Simulation summary

DFT-r2SCAN gives NdNiO2 [#123] a heat of formation of -2.38 eV/atom.
r²SCAN+rVV10 gives PtTeCl2 [#2] a heat of formation of -0.64 eV/atom.
r²SCAN+rVV10 predicts that KBO2 [#167] has a heat of formation of -2.50 eV/atom. Experiment gives KBO2 (R-3c) a formation enthalpy of -981.6 kJ/mol (298.15 K).
DFT-r2SCAN gives HfTaPt6 [#194] a heat of formation of -0.93 eV/atom.
DFT-r2SCAN gives Y3AsSe2 [#71] a heat of formation of -2.00 eV/atom.
DFT-r2SCAN predicts that Ga2SiTe [#122] has a heat of formation of -0.20 eV/atom.
r²SCAN+rVV10 gives TiW2O8 [#15] a heat of formation of -2.52 eV/atom.
DFT-r2SCAN predicts that Zr3C2H [#164] has a heat of formation of -0.84 eV/atom.
DFT-r2SCAN predicts that Ba2SnS4 [P21/c] has a heat of formation of -1.68 eV/atom.
HSE06+D3 predicts that Ga3SiCN3 [Pm] has a heat of formation of -0.61 eV/atom.
DFT-r2SCAN predicts that CoTi2Te4 [#12] has a heat of formation of -0.64 eV/atom.
r²SCAN0 predicts that Sr12Al14O33 [#82] has a heat of formation of -3.31 eV/atom.
r²SCAN+rVV10 gives AlSiCN [#31] a heat of formation of -0.95 eV/atom.
DFT-r2SCAN predicts that LiTaIr2 [#225] (NSP calculation) has a heat of formation of -0.68 eV/atom.
DFT-r2SCAN gives MnSn2 [I4/mcm] a heat of formation of 0.01 eV/atom. Experiment gives MnSn2 (I4/mcm) a formation enthalpy of -27.4 kJ/mol (tetragonal, 298 K).
DFT-r2SCAN gives tungsten bronze NaBa2Nb5O15 [#100] a heat of formation of -3.03 eV/atom.
DFT-r2SCAN predicts that LiNd4AgO8 [#65] has a heat of formation of -2.89 eV/atom.
r²SCANh gives Cu2CdSiSeS3 [#8] a heat of formation of -0.64 eV/atom.
DFT-r2SCAN gives Zr8C4N3 [C2/m] a heat of formation of -1.38 eV/atom.
DFT-r2SCAN gives YPt2Zn4 [#136] a heat of formation of -0.72 eV/atom.
r²SCAN+rVV10 gives ReTeSe [#216] a heat of formation of -0.31 eV/atom.
DFT-r2SCAN predicts that Fe5Pd [#65] has a heat of formation of -0.02 eV/atom.
DFT-r2SCAN gives SrMg2Ga2N4 [Cm] a heat of formation of -0.83 eV/atom.
B3LYP predicts that cubic BaZrO3 [#221] has a heat of formation of -3.59 eV/atom. Measurements on it find a formation enthalpy of -423.2 kcal/mol (298 K).
DFT-r2SCAN predicts that ordered Mg0.75Cd0.25S [#215] has a heat of formation of -1.44 eV/atom.
rev-vdW-DF2 gives Nd2N [#166] a heat of formation of -0.96 eV/atom.
DFT-r2SCAN gives rock-salt TaC a heat of formation of -0.69 eV/atom. When it is measured, the formation enthalpy is -146.5 kJ/mol (298 K).
DFT-r2SCAN predicts that CaRuSi2 [#11] has a heat of formation of -0.69 eV/atom.
DFT-r2SCAN predicts that TiOF [#123] has a heat of formation of -3.38 eV/atom.
r²SCAN+rVV10 predicts that CsNdHgTe3 [#63] has a heat of formation of -1.21 eV/atom.
DFT-r2SCAN predicts that GaCrTeO6 [P42nm] has a heat of formation of -1.79 eV/atom.
r²SCAN+rVV10 gives MgIn2S4 [#91] a heat of formation of -1.05 eV/atom.